Computed values

Task: estimate the PBEsol on HSE06 geometries result for a defect pair of Zn replacing In and Zr replacing In in bixbyite indium oxide (charge +1, spin 1/2, on the In site with 6 O at a mean 2.19 Å and the In site with 6 O at a mean 2.19 Å, about C1 symmetry, nucleus: In with 6 O at 2.14 to 2.27 Å, 2.27 Å from the atom with the most spin) (remark: the isotropic part lacks core polarization).
Answer: isotropic ¹¹⁵In hyperfine coupling a -63.0 MHz and axial ¹¹⁵In hyperfine coupling b (A∥ = a + 2b) -1.64 MHz

Q: What does DD-PBE0 on HSE06 geometries give for Pt replacing In in cubic indium phosphide (space group F-43m) (charge +1, spin 1, about Cs symmetry, nucleus: In with 4 P at 2.55 to 2.60 Å, 4.15 Å from the atom with the most spin, mean of 2 alike) (remark: the ground state is unsure; the isotropic part lacks core polarization)?
A: The isotropic ¹¹⁵In hyperfine coupling a is 25.0 MHz and the axial ¹¹⁵In hyperfine coupling b (A∥ = a + 2b) is 4.74 MHz.